Calculated properties

With SevenNet-0 (machine-learned potential), we obtain for NbSi5C4Ge2 [P3m1, #156] a volume of 13.9 Å³/atom.
With GGA-PBEsol, we obtain for CsNaTe [P-6m2, #187] (remark: without LO-TO splitting) a highest zone-center phonon of 186 cm-1.